First-principles data

r2SCAN gives Ca2 La1 Mg5 (I4/mmm) a color coordinate L* of 86, an a* of -2, a b* value of 7 and a C* of 8.